DFT results

Calculations on BaCoIn3 [Pm-3m] (on the lattice of BaRuIn3) with PBEsol+SOC (remark: doubtful) yield a net magnetic moment of 0.0 μB/atom.
Calculations on orthorhombic TiCrSn$_{2}$O$_{8}$ [Immm, orthorhombic] with DFT (r2SCAN) yield a net magnetic moment of 0.2 μB/atom.